First-principles data

Q: What does r²SCAN on HSE06 geometries give for F on O's site next to Sr on Hf's site in monoclinic HfO2 (P21/c) (charge 0, spin 1/2, on the O site with 3 Hf at a mean 2.08 Å, about C1 symmetry, nucleus: Hf with 7 O at 2.02 to 2.43 Å, 2.03 Å from the atom with the most spin) (remark: this charge is never the stable one)?
A: The ∫(ρ↑ − ρ↓) dV over the atom's Voronoi cell is -0.014 electrons.

Task: estimate the r²SCAN on HSE06 geometries result for Be on C's site in 4H-SiC (P63mc) (4H polytype, charge +1, spin 3/2, on the quasi-cubic site of C, about C3v symmetry, nucleus: Si with 3 C at 1.87 Å and 1 Be at 2.10 Å, 2.1 Å from the atom with the most spin, mean of 3 alike) (remark: this charge is never the stable one).
Answer: ∫(ρ↑ − ρ↓) dV over the atom's Voronoi cell 0.205 electrons